First-principles data

Within PBEsol, Mo2CoNiSi2(11-20) surface (R3m) (5.8 Å film) is found to have a surface energy of 2.1 J/m².
Ni5Ga2Sb(100) surface (I4/mmm) (5.6 Å film) was studied in r2SCAN, where its surface energy equals 1.6 J/m².
Within HSE06, the (001) surface of MgCd2SSe2 (Immm) (11.7 Å film) is found to have a surface energy of 0.5 J/m².
The (101) surface of ZrNb4Mn5 (P4/mmm) (6.0 Å film) was studied in HSE12s (remark: doubtful: it includes the strain energy of another functional's geometry), where its surface energy equals 0.2 J/m².
Within PBEsol, a (101) slab of praseodymium oxytelluride (Pr2O2Te) (I4/mmm) (7.6 Å film) is found to have a surface energy of 0.8 J/m².
Within r²SCAN+D4, the (100) surface of BaSrCdAs2 (Cmc21) (9.0 Å film) is found to have a surface energy of 0.9 J/m².
Within r2SCAN, K2Pb2AsSb(11-20) surface (P3m1) (6.6 Å film) is found to have a surface energy of 0.3 J/m².
Within PBEsol, RuNiAl(001) surface (Cmcm) (9.4 Å film) is found to have a surface energy of 2.3 J/m².
Within PBEsol, Ra2CaSeO6(110) surface (Fm-3m) (11.7 Å film) is found to have a surface energy of 1.1 J/m².
IrInO4(001) surface (P2/c) (5.3 Å film) was studied in LDA (VWN) (remark: doubtful: it includes the strain energy of another functional's geometry), where its surface energy equals 1.5 J/m².
V7W2Mo2(100) surface (C2/m) (5.4 Å film) was studied in r2SCAN, where its surface energy equals 3.3 J/m².
A (11-20) slab of potassium hexafluorophosphate (KPF6) (R-3) (11.0 Å film) was studied in vdW-DF-cx (remark: doubtful: it includes the strain energy of another functional's geometry), where its surface energy equals 0.3 J/m².